Simulation summary

Formula, Space group, Case, Functional, ρ(300 K) [μΩ-cm], lab value
Y2PtP, Amm2, -, r2SCAN, 29.2, -
HfVGe, P4/nmm, -, r2SCAN, 15.8, -
CaTiGa, P4/nmm, -, PBEsol, 75.5, -
HfTi2NbN4, Pmm2, using the HfZr2NbN4 cell parameters, PBEsol, 54.9, -
Nb3N2, R-3c, -, PBEsol, 40.5, -
W2InSi3, P4mm, -, r2SCAN, 39.1, -
Zr6AlO, R-3, -, r2SCAN, 106.0, -
Y3IrCu2Al3, P-62m, -, r2SCAN, 94.9, -
ordered HfTa0.5Nb0.5N2, P3m1, -, PBEsol, 57.2, -
ZrNbCN, Pmma, -, PBEsol, 22.8, -
V2CGe, R3m, -, r2SCAN, 27.1, V2CGe (P63/mmc): resistivity 36 μΩ cm (300 K)
D019 YMg3, P6_3/mmc, -, r2SCAN, 31.2, -
Au5InP, P4/mmm, -, PBEsol, 31.5, -
TaWN, P31m, on the lattice of TaNbN, PBEsol, 66.2, -
NbPd2, Cmcm, -, r2SCAN, 40.9, -
NbZnIn2, P4/mmm, -, r2SCAN, 39.9, -
Ta2Cu, I4/mcm, -, PBEsol, 41.5, -
CaGa3Ge, Cm, -, PBEsol, 36.9, -
BaAuGe, P6_3/mmc, -, PBEsol, 60.0, -
HfNi2Si2, I4/mmm, -2% axial strain in the [001] direction, PBEsol, 12.2, -
BaMg6Al2, P4/mmm, -, PBEsol, 13.9, -
RhAgCu4, F-43m, -, PBEsol, 9.2, -
Nb4V2C3, P31m, -, PBEsol, 44.9, -
Mg6SnAl, P4/mmm, on the lattice of Mg6GaAl, r2SCAN, 6.7, -